Task: estimate the DFT (r2SCAN) result for a Ga atom (bonded to 4 O; 3.43 Å from the defect) at interstitial H (charge -1; as a hydroxyl; nearest metals Ga at 2.5 Å, Zn at 2.7 Å, In at 2.8 Å, In at 3.1 Å and In at 3.1 Å) in InGaZnO4 (amorphous, low density, 4.75 g/cm³) (remark: such values missed their lab check; a learned potential made the glass; metals trap two of the electrons, and in HSE06 such forms are almost never as stable as charge +1; includes a lasting rearrangement of the glass).
Answer: quadrupole interaction constant C_Q of the ⁷¹Ga nucleus -23.1 MHz and η_Q 0.70